Relaxed structures from a DFT study of Al(C2H5)3 adsorbed on Al/Rh-terminated RhAl(110) precovered with 3.0 CH2CHCH2 per nm²

They can include metastable forms and reference structures, such as a clean host or a free molecule. Learned potentials proposed many of the starting structures, and made any amorphous part.

A slab (Al33C15H30Rh32), relaxed in rev-vdW-DF2 with the first 32 atoms held:
110
Lattice="10.3569 0 0 -3.4523 9.7646 0 0 0 25" pbc="T T F"
Rh 0.863 1.221 6
Al 3.452 1.221 6
Rh 6.042 1.221 6
Al 8.631 1.221 6
Al 0 3.662 6
Rh 2.589 3.662 6
Al 5.178 3.662 6
Rh 7.768 3.662 6
Rh -0.863 6.103 6
Al 1.726 6.103 6
Rh 4.315 6.103 6
Al 6.905 6.103 6
Al -1.726 8.544 6
Rh 0.863 8.544 6
Al 3.452 8.544 6
Rh 6.042 8.544 6
Al 0 0 8.114
Rh 2.589 0 8.114
Al 5.178 0 8.114
Rh 7.768 0 8.114
Rh -0.863 2.441 8.114
Al 1.726 2.441 8.114
Rh 4.315 2.441 8.114
Al 6.905 2.441 8.114
Al -1.726 4.882 8.114
Rh 0.863 4.882 8.114
Al 3.452 4.882 8.114
Rh 6.042 4.882 8.114
Rh -2.589 7.324 8.114
Al 0 7.324 8.114
Rh 2.589 7.324 8.114
Al 5.179 7.324 8.114
Rh 0.834 1.244 10.2
Al 3.458 1.224 10.236
Rh 6.069 1.195 10.183
Rh 2.566 3.675 10.184
Rh 7.769 3.658 10.201
Rh -0.871 6.108 10.2
Rh 4.306 6.104 10.205
Rh 0.897 8.526 10.199
Rh 6.053 8.538 10.201
Al 8.634 1.224 10.266
Al 5.17 3.643 10.253
Al 0.006 3.651 10.28
Al 1.735 6.107 10.265
Al 6.909 6.105 10.27
Al -1.716 8.55 10.253
Al 3.447 8.539 10.286
Rh 2.616 0.018 12.239
Rh 4.31 2.409 12.25
Al 6.83 2.456 12.314
Al -1.657 4.841 12.297
Al 3.53 4.81 12.33
Al 5.136 7.346 12.289
Al -0.033 7.37 12.297
Al -3.37 9.744 12.301
Al 5.186 0.008 12.443
Rh 7.82 0.022 12.37
Al 1.759 2.44 12.428
Rh 9.479 2.42 12.435
Rh 0.898 4.922 12.362
Rh 6.087 4.915 12.367
Rh 2.582 7.281 12.448
Rh 7.765 7.292 12.438
C 8.01 0.405 14.512
C 9.185 1.259 14.53
C 1.217 5.221 14.499
C 6.29 5.328 14.504
C 2.317 6.179 14.531
C 7.496 6.15 14.518
C 9.156 2.671 14.615
C 2.148 7.583 14.605
H -0.209 0.775 14.741
H -1.915 5.628 14.727
C 7.51 7.565 14.652
H 3.305 5.774 14.79
H 1.144 7.966 14.821
H 7.1 0.887 14.897
H 8.197 3.13 14.88
H 1.479 4.253 14.941
H 0.289 5.616 14.932
H 5.41 5.86 14.889
H -1.924 8.089 14.917
H 6.574 8.082 14.887
H -0.33 3.18 15.025
H 6.396 4.36 15.005
H 2.947 8.183 15.039
H 4.719 9.196 14.989
H 1.962 0.452 15.495
H 4.738 7.399 16.371
C 1.957 0.664 16.579
H -0.143 7.08 16.586
H 1.878 1.762 16.68
H -1.313 4.771 16.845
H 2.957 0.382 16.949
H 10.207 0.259 16.986
Al -2.534 7.695 17.329
C -2.609 9.679 17.329
H 6.27 5.643 17.434
C -0.762 6.813 17.464
C 4.847 7.293 17.464
H 0.237 4.852 17.701
C -0.776 5.288 17.659
H 3.987 6.692 17.806
C 6.201 6.671 17.834
H 4.729 8.303 17.888
H -0.229 7.286 18.313
H 0.873 0.203 18.399
H -1.29 5.007 18.591
H 6.253 6.543 18.934

A slab (Al33C15H30Rh32), relaxed in rev-vdW-DF2 with the first 32 atoms held:
110
Lattice="10.3569 0 0 -3.4523 9.7646 0 0 0 25" pbc="T T F"
Rh 0.863 1.221 6
Al 3.452 1.221 6
Rh 6.042 1.221 6
Al 8.631 1.221 6
Al 0 3.662 6
Rh 2.589 3.662 6
Al 5.178 3.662 6
Rh 7.768 3.662 6
Rh -0.863 6.103 6
Al 1.726 6.103 6
Rh 4.315 6.103 6
Al 6.905 6.103 6
Al -1.726 8.544 6
Rh 0.863 8.544 6
Al 3.452 8.544 6
Rh 6.042 8.544 6
Al 0 0 8.114
Rh 2.589 0 8.114
Al 5.178 0 8.114
Rh 7.768 0 8.114
Rh -0.863 2.441 8.114
Al 1.726 2.441 8.114
Rh 4.315 2.441 8.114
Al 6.905 2.441 8.114
Al -1.726 4.882 8.114
Rh 0.863 4.882 8.114
Al 3.452 4.882 8.114
Rh 6.042 4.882 8.114
Rh -2.589 7.324 8.114
Al 0 7.324 8.114
Rh 2.589 7.324 8.114
Al 5.179 7.324 8.114
Rh 0.867 1.226 10.197
Rh 6.047 1.216 10.2
Rh 2.604 3.654 10.192
Rh 7.775 3.664 10.194
Rh -0.875 6.116 10.187
Rh 4.343 6.076 10.206
Al 3.439 8.531 10.243
Rh 6.032 8.547 10.201
Rh 0.825 8.562 10.199
Al 3.444 1.225 10.264
Al 8.626 1.212 10.256
Al 0.012 3.676 10.265
Al 5.176 3.673 10.279
Al 1.722 6.099 10.251
Al 6.908 6.097 10.257
Al -1.715 8.55 10.276
Rh 2.568 7.305 12.241
Al 1.654 2.523 12.339
Al 6.85 2.476 12.285
Al -1.626 4.849 12.319
Rh 0.894 4.931 12.328
Al 5.116 7.341 12.308
Rh 7.746 7.313 12.343
Al -3.403 9.742 12.294
Al 1.748 9.708 12.292
Rh 2.601 0.044 12.421
Rh 4.296 2.425 12.363
Rh 9.437 2.363 12.357
Rh 6.086 4.912 12.408
Rh 4.301 9.764 12.415
Al 3.437 4.872 12.46
Al -0.01 7.304 12.454
C 3.664 0.781 14.527
C 7.896 1.011 14.474
C 9.088 1.855 14.453
C 4.079 2.166 14.518
C 6.579 4.677 14.549
C 6.487 6.091 14.507
C 7.627 6.975 14.484
C 2.314 0.356 14.59
C 4.49 9.365 14.592
H 4.434 0.028 14.745
H 6.945 1.504 14.718
H 7.568 4.26 14.77
H 3.989 5.059 14.759
H -1.802 6.517 14.835
H 5.515 6.524 14.765
H 1.585 1.13 14.853
H -0.394 1.324 14.852
H 3.326 2.865 14.904
H 5.445 8.915 14.886
H 5.058 2.333 14.978
H 8.967 2.812 14.964
H 5.756 4.138 15.016
H 0.177 7.808 14.974
H 7.448 7.946 14.957
H 3.611 8.835 14.957
H -1.334 9.145 15.033
Al 1.398 5.466 15.114
H 3.614 6.725 15.159
C 3.38 5.683 15.445
H 0.681 2.968 15.503
C 0.461 7.133 15.804
C 0.809 3.843 16.155
H -0.495 6.836 16.27
H -1.308 4.387 16.474
H 2.257 8.234 16.471
H 1.671 3.594 16.802
C 1.261 7.937 16.841
C 3.844 5.4 16.883
C -0.428 4.038 17.043
H 3.76 4.329 17.125
H 4.897 5.688 17.059
H 0.743 8.861 17.157
H -0.732 3.116 17.572
H 3.234 5.94 17.624
H -0.246 4.805 17.813
H 1.435 7.345 17.754

A slab (Al33C15H30Rh32), relaxed in rev-vdW-DF2 with the first 32 atoms held:
110
Lattice="10.3569 0 0 -3.4523 9.7646 0 0 0 25" pbc="T T F"
Rh 0.863 1.221 6
Al 3.452 1.221 6
Rh 6.042 1.221 6
Al 8.631 1.221 6
Al 0 3.662 6
Rh 2.589 3.662 6
Al 5.178 3.662 6
Rh 7.768 3.662 6
Rh -0.863 6.103 6
Al 1.726 6.103 6
Rh 4.315 6.103 6
Al 6.905 6.103 6
Al -1.726 8.544 6
Rh 0.863 8.544 6
Al 3.452 8.544 6
Rh 6.042 8.544 6
Al 0 0 8.114
Rh 2.589 0 8.114
Al 5.178 0 8.114
Rh 7.768 0 8.114
Rh -0.863 2.441 8.114
Al 1.726 2.441 8.114
Rh 4.315 2.441 8.114
Al 6.905 2.441 8.114
Al -1.726 4.882 8.114
Rh 0.863 4.882 8.114
Al 3.452 4.882 8.114
Rh 6.042 4.882 8.114
Rh -2.589 7.324 8.114
Al 0 7.324 8.114
Rh 2.589 7.324 8.114
Al 5.179 7.324 8.114
Rh 0.895 1.204 10.197
Rh 6.066 1.228 10.238
Rh 2.605 3.649 10.175
Al 0.003 3.667 10.247
Rh 7.736 3.665 10.235
Rh -0.877 6.118 10.181
Al 1.715 6.084 10.245
Rh 4.338 6.08 10.189
Al 6.912 6.101 10.241
Al 3.446 8.533 10.228
Rh 0.834 8.557 10.19
Rh 6.039 8.552 10.179
Al 3.454 1.22 10.251
Al 8.619 1.224 10.272
Al 5.184 3.665 10.294
Al -1.715 8.551 10.267
Rh -0.832 2.431 12.235
Rh 2.548 7.298 12.217
Rh 4.266 2.421 12.328
Al -1.647 4.879 12.336
Rh 0.868 4.887 12.327
Rh -2.585 7.323 12.314
Al 5.12 7.334 12.267
Al 1.764 9.733 12.271
Al -3.43 9.76 12.31
Rh 2.617 0.018 12.419
Al 1.67 2.513 12.374
Al 3.406 4.859 12.414
Rh 6.049 4.969 12.389
Al -0.006 7.293 12.444
Rh 4.347 9.675 12.375
Al 6.854 2.532 12.586
C 6.271 6.279 14.434
C 7.326 7.265 14.438
C 7.172 0.509 14.474
C 2.866 1.255 14.464
C 7.367 1.966 14.501
C 4.02 2.137 14.464
C 6.484 4.883 14.532
C 4.777 9.352 14.547
C -0.533 9.614 14.603
H 6.176 0.126 14.733
H 1.895 1.733 14.653
H 8.413 2.222 14.715
H 3.867 5.238 14.722
H 5.25 6.614 14.652
H 7.498 4.559 14.795
H 7.021 8.24 14.823
H 4.91 1.685 14.909
H 3.812 3.119 14.9
H -2.1 6.924 14.892
H 4.545 8.344 14.89
H 0.425 9.17 14.896
H 5.751 9.741 14.854
H 5.695 4.283 14.987
H 3.053 6.766 15.04
H -0.253 6.973 15.033
H -1.398 9.101 15.023
H 6.718 2.473 15.228
Al 1.303 4.914 15.165
C 3.142 5.719 15.41
H -0.002 1.779 15.455
C -0.072 6.217 15.818
H -1.031 5.68 15.951
C 0.051 2.342 16.407
C 1.218 3.327 16.412
H 2.176 2.785 16.477
H -0.914 2.865 16.508
C 3.716 5.668 16.834
H 4.703 6.16 16.928
H 1.204 7.55 17.002
C 0.291 6.942 17.122
H 0.098 1.595 17.219
H 3.846 4.627 17.17
H 1.174 3.904 17.361
H -0.506 7.625 17.468
H 3.044 6.153 17.557
H 0.484 6.234 17.943

A slab (Al33C15H30Rh32), relaxed in rev-vdW-DF2 with the first 32 atoms held:
110
Lattice="10.3569 0 0 -3.4523 9.7646 0 0 0 25" pbc="T T F"
Rh 0.863 1.221 6
Al 3.452 1.221 6
Rh 6.042 1.221 6
Al 8.631 1.221 6
Al 0 3.662 6
Rh 2.589 3.662 6
Al 5.178 3.662 6
Rh 7.768 3.662 6
Rh -0.863 6.103 6
Al 1.726 6.103 6
Rh 4.315 6.103 6
Al 6.905 6.103 6
Al -1.726 8.544 6
Rh 0.863 8.544 6
Al 3.452 8.544 6
Rh 6.042 8.544 6
Al 0 0 8.114
Rh 2.589 0 8.114
Al 5.178 0 8.114
Rh 7.768 0 8.114
Rh -0.863 2.441 8.114
Al 1.726 2.441 8.114
Rh 4.315 2.441 8.114
Al 6.905 2.441 8.114
Al -1.726 4.882 8.114
Rh 0.863 4.882 8.114
Al 3.452 4.882 8.114
Rh 6.042 4.882 8.114
Rh -2.589 7.324 8.114
Al 0 7.324 8.114
Rh 2.589 7.324 8.114
Al 5.179 7.324 8.114
Rh 0.834 1.243 10.2
Al 3.457 1.225 10.237
Rh 6.069 1.196 10.183
Rh 2.566 3.675 10.184
Rh 7.769 3.658 10.205
Rh -0.873 6.107 10.197
Rh 4.306 6.105 10.208
Rh 0.897 8.527 10.197
Rh 6.054 8.537 10.201
Al 8.635 1.223 10.265
Al 5.17 3.645 10.254
Al 0.007 3.651 10.281
Al 1.733 6.107 10.264
Al 6.907 6.103 10.27
Al 3.448 8.54 10.283
Al -1.716 8.55 10.253
Rh 2.618 0.018 12.237
Rh 4.313 2.41 12.252
Al 6.835 2.454 12.311
Al -1.653 4.846 12.297
Al 3.525 4.812 12.328
Al -0.038 7.37 12.294
Al 5.139 7.35 12.29
Al -3.365 9.737 12.31
Al 5.184 0.006 12.437
Rh 7.818 0.024 12.369
Al 1.76 2.438 12.43
Rh 9.482 2.419 12.432
Rh 0.902 4.925 12.365
Rh 6.079 4.912 12.376
Rh 2.579 7.287 12.444
Rh 7.765 7.292 12.438
C 8.042 0.376 14.516
C 9.213 1.234 14.532
C 1.198 5.264 14.501
C 6.309 5.314 14.524
C 7.519 6.136 14.51
C 2.302 6.218 14.523
C 9.181 2.647 14.611
C 7.54 7.547 14.631
C 2.134 7.622 14.596
H -0.177 0.752 14.741
H -1.895 5.607 14.714
H 3.29 5.811 14.775
H 1.129 8.002 14.814
H 7.132 0.85 14.906
H 8.224 3.105 14.881
H 0.274 5.672 14.936
H 5.42 5.835 14.907
H 6.609 8.038 14.932
H -0.303 3.159 15.016
H 1.454 4.3 14.957
H 6.424 4.306 14.951
H -1.913 8.03 15.008
H 2.933 8.225 15.023
H 4.758 9.163 14.979
H 4.96 2.413 15.31
H 4.982 0.982 16.351
C 4.957 2.087 16.366
H 4.729 7.447 16.492
H -1.078 4.733 16.705
H 3.975 2.377 16.774
H 7.086 2.357 16.78
H 3.592 5.158 16.898
C 6.113 2.699 17.175
Al 6.089 4.671 17.377
H 7.731 6.646 17.432
C 4.37 7.116 17.482
C 4.343 5.583 17.588
H 3.379 7.577 17.631
C -1.292 4.954 17.763
C 7.712 5.661 17.933
H -0.445 5.553 18.14
H 6.088 2.299 18.209
H 5.054 7.561 18.221
H -1.267 3.988 18.29
H 3.976 5.295 18.594
H 7.557 5.904 19.003

A slab (Al32C9H15Rh32), relaxed in rev-vdW-DF2 with the first 32 atoms held:
88
Lattice="10.3569 0 0 -3.4523 9.7646 0 0 0 25" pbc="T T F"
Rh 0.863 1.221 6
Al 3.452 1.221 6
Rh 6.042 1.221 6
Al 8.631 1.221 6
Al 0 3.662 6
Rh 2.589 3.662 6
Al 5.178 3.662 6
Rh 7.768 3.662 6
Rh -0.863 6.103 6
Al 1.726 6.103 6
Rh 4.315 6.103 6
Al 6.905 6.103 6
Al -1.726 8.544 6
Rh 0.863 8.544 6
Al 3.452 8.544 6
Rh 6.042 8.544 6
Al 0 0 8.114
Rh 2.589 0 8.114
Al 5.178 0 8.114
Rh 7.768 0 8.114
Rh -0.863 2.441 8.114
Al 1.726 2.441 8.114
Rh 4.315 2.441 8.114
Al 6.905 2.441 8.114
Al -1.726 4.882 8.114
Rh 0.863 4.882 8.114
Al 3.452 4.882 8.114
Rh 6.042 4.882 8.114
Rh -2.589 7.324 8.114
Al 0 7.324 8.114
Rh 2.589 7.324 8.114
Al 5.179 7.324 8.114
Rh 0.862 1.225 10.184
Rh 6.042 1.217 10.213
Rh 2.621 3.643 10.202
Al 0.013 3.679 10.25
Rh 7.774 3.663 10.184
Rh -0.893 6.13 10.197
Al 1.727 6.104 10.241
Rh 4.34 6.08 10.191
Rh 6.036 8.542 10.216
Rh 0.833 8.558 10.184
Al 3.451 1.224 10.266
Al 8.63 1.22 10.265
Al 5.17 3.66 10.284
Al 6.905 6.104 10.268
Al -1.729 8.539 10.283
Al 3.442 8.532 10.258
Rh 0.875 4.909 12.247
Al 1.663 2.499 12.326
Al 6.861 2.49 12.28
Al -1.656 4.853 12.308
Rh 2.568 7.303 12.251
Al 5.093 7.348 12.316
Al 1.765 9.694 12.299
Al -3.399 9.758 12.29
Rh 2.592 0.042 12.369
Rh 7.781 0.035 12.428
Rh 4.302 2.409 12.434
Rh 9.474 2.416 12.363
Al 3.437 4.891 12.442
Rh 6.077 4.902 12.374
Al 0.007 7.316 12.435
Rh 7.735 7.316 12.429
C 2.845 0.318 14.518
C 4.047 1.126 14.511
C 8.029 1.286 14.499
C 9.235 2.104 14.509
C 6.37 5.149 14.523
C 6.652 6.566 14.516
C 4.097 2.535 14.631
C -2.427 7.168 14.625
C 4.562 9.639 14.625
H 4.988 0.578 14.676
H 7.082 1.816 14.683
H 5.778 7.211 14.686
H 1.968 0.831 14.938
H -0.246 1.583 14.917
H 3.184 3.054 14.944
H 7.189 4.527 14.911
H -1.591 6.534 14.938
H 5.505 9.178 14.938
H 5.015 2.972 15.022
H 9.115 3.087 14.976
H 5.409 4.901 14.981
H -2.385 8.187 15.011
H -0.465 9.09 14.953
H 3.671 9.147 15.019
